Simulation summary

Calculations on TaMnCoIr (space group Pmmm) with r2SCAN + spin-orbit coupling yield a m_orb(Ta) for M ∥ c of 0.052 μB, a m_orb(Mn) for M ∥ c of 0.048 μB, a m_orb(Ir) for M ∥ c of 0.030 μB, a m_L(Ta) with spins along the a direction of 0.007 μB and a m_L(Mn) with spins along the a direction of 0.037 μB.